Calculated properties

hydroxylated (101) face of α-cristobalite SiO₂ with 4.9 OH nm⁻² present as single silanols, band of the Si-O stretch of OH bonded to Si (mixed with the bend of OH bonded to Si; motion of the slab's own bonds; one mode per cell) at the reacting site before the step O-Hf(OMe)3* → O-HfH(OMe)2* + H2C=O (earlier: Hf(OMe)4 monomer binds at O-H and loses OMe as MeOH), 1.6 nm² cell | r2SCAN+rVV10 | ⟨d⟩ of the stretching bonds 1.616 Å | longitudinal Cartesian force constant between the bonded atoms 27.7 eV/Å² | weight of the assigned motion in the band 37 %